First-principles data

When germanium substituting for selenium (Ge_{Se}) in orthorhombic Sb2Se3 in Pnma, no. 62 (on the 4c site with 3 Sb neighbours at a mean 2.87 Å) is calculated with DD-RSH-CAM, the shortest Ge–Se bond length, q = +4 is 2.50 angstrom, the off-centre displacement of the Ge atom at charge +4 is 1.79 angstrom, the shortest Ge–Se bond length, q = +2 is 2.42 angstrom, the off-centre displacement of the Ge atom at charge +2 is 0.60 angstrom, the shortest Ge–Se bond length, q = 0 is 2.58 angstrom and the off-centre displacement of the Ge atom at charge 0 is 0.73 angstrom.